First-principles data

crystal	space group	system	method	calculated band gap Eg [eV]
CsBrF6	R-3m	(11-20) slab, 8.6 Å film	HSE06 hybrid DFT	4.66